First-principles data

compound; space group; method; remark; E_f [eV per atom]
rhombohedral Ag₃Mn₃VTe₈; R-3m; LDA; doubtful: it includes the strain energy of another functional's geometry; 0.0